Computed values

| Formula | Space group | System | Theory | Remark | Result | experiment |
|---|---|---|---|---|---|---|
| trigonal K2C6(CN) | P3m1 | - | DFT-r2SCAN | - | energy of formation -0.14 eV per atom | - |
| tetragonal CuScOSe | P4/nmm | temperature: 600, bands: hse06, carriers: holes, doping: 21 | strained cells' levels (r²SCAN, without spin-orbit coupling) | - | holes' deformation potential 2.5 eV | - |
| tetragonal Li3Ta3OS2F12 | P4/n | - | r²SCANh | - | static permittivity 5.6 | - |
| tetragonal Sr2Ti2O5 | P42/mmc | - | DFT-r2SCAN | - | shear modulus 90 GPa; Young's modulus 225 GPa | - |
| SrPbTi2O6 | I4mm | - | DFT-HSE06 | - | calculated band gap 3.20 eV | Pb0.5Sr0.5TiO3 (alloy): optical gap = 3.55 eV (film) |
| Gd3Mg2AlSi2O12 | I41/acd | - | DFT-r2SCAN | - | shear modulus 92 GPa; Young's modulus 233 GPa | - |
| trigonal Mg6GaSi2 | P-3m1 | (0001) surface | DFT-r2SCAN | - | surface energy 0.70 J/m² | - |
| half-Heusler NbCoSn | - | (331) surface, spin-unpolarized | DFT-r2SCAN | may be polar | surface energy 2.37 J/m² | - |
| Sc4Os3Pb | Im-3m | - | DFT-PBEsol | - | net moment 0.00 μB per atom | - |
| hexagonal TmNb3O6 | P6322 | (0001) surface | DFT-r2SCAN | may be polar | surface energy 2.19 J/m² | - |
| tetragonal YHf3S6 | I41/amd | - | r²SCAN+rVV10 | - | volume 21.2 Å³ per atom | - |
| monoclinic SeO2 | P21 | - | DFT-HSE06 | - | calculated least direct gap 4.60 eV; calculated band gap with spin-orbit coupling 4.37 eV | - |
| Pd5Cu2In2 | Cmmm | spin-orbit: if heavy | DFT-r2SCAN | - | phonon-limited resistivity at 300 K along the best direction in r2SCAN, with any correction for spin-orbit coupling 6.83 μΩ cm; ratio of the highest to the lowest resistivity by direction in r2SCAN, with any correction for spin-orbit coupling 1.35; phonon-limited resistivity at 77 K by Ziman's formula in r2SCAN, with any correction for spin-orbit coupling 1.40 μΩ cm; rise of the phonon-limited resistivity with temperature at 300 K in r2SCAN, with any correction for spin-orbit coupling 0.351 % per K; Drude lifetime of the electrons at 300 K 28.9 fs; plasma energy in r2SCAN 4.74 eV | - |
| chalcopyrite LiGaTe2 | I-42d | gap: HSE06 | r²SCAN+rVV10 with the gap of HSE06, with independent particles | - | thickness for an optical density of 3 at 193 nm 47 nm; film's refractive index n at 193 nm 2.00; film's extinction coefficient k at 193 nm 2.22 | - |
| cubic Mn4Fe3Co8Ge | Pm-3m | - | DFT-r2SCAN | - | largest atomic moment 3.16 μB; magnetisation 2.04 T; size of the spin polarisation at Fermi level 56 %; lead of parallel spins over the best other order 64 meV per magnetic atom | - |
| MnTiO3-II | - | - | r²SCAN+U | - | bulk modulus 172 GPa | bulk modulus = 158 GPa (LiNbO3 structure (MnTiO3 II), isothermal) |
| Zr2CS MAX phase | - | spin-orbit: if heavy | DFT-r2SCAN | - | resistivity at 300 K of a square wire 8 nm wide in r2SCAN, with any correction for spin-orbit coupling 37.2 μΩ cm | - |
| orthorhombic KInSe | Pmn21 | gap: HSE06, wavelength: 589, thickness: 500 | r²SCAN+rVV10 with independent particles and HSE06's gap, where absorption reaches 1 per μm | by direct transitions alone, 0.08 eV above the indirect gap | photon energy at which absorption reaches 1 per μm 1.71 eV | - |
| monoclinic SiPo2 | P21/c | - | DFT-r2SCAN | - | density 6.74 g/cm³; energy above competing phases 114 meV/atom; cohesive energy 2.91 eV/atom | - |
| tetragonal HgGa2SiAs4 | I-42m | (102) surface | DFT-r2SCAN | - | surface energy 0.62 J/m² | - |
| 10H-ZnS | P63mc | - | an optimally tuned hybrid (PBE-based) | - | tuned share of exact exchange at short range 34.5 %; spread of the Wannier function that it's tuned on 2.03 Å² | - |
| orthorhombic ZnInAl2As3Se | Pmm2 | - | DFT-HSE06 | - | energy of formation -0.58 eV per atom | - |
| tetragonal Ba4SrSn5O15 | P4/mmm | (001) surface | DFT-r2SCAN | - | surface energy 1.19 J/m² | - |
| rhombohedral Ni5MnTi2O12 | R3 | double counting: following, bands: r2scan, kelvin: 600, wavelength: 633 | r²SCAN+DMFT at 600 K with no U on the anions, paramagnetic, at long wavelengths | - | long-wave refractive index by DMFT 2.73 | - |